Computed values

* low-density non-crystalline InGaZnO$_{4}$ (mass density 4.75 g/cm³), In atom (bonded to 5 O; to 6 O without the defect; 3.15 Å from the defect) at interstitial H (charge -1; as H on metal; nearest metals Zn at 1.7 Å, In at 1.8 Å, Zn at 2.9 Å, In at 3.2 Å and Ga at 3.3 Å): HSE06 on r2SCAN geometries (remark: such values missed their lab check, which had only other elements; a learned potential made the glass; usually not the lowest form at this charge) ¹¹⁵In quadrupolar coupling constant C_Q -280 MHz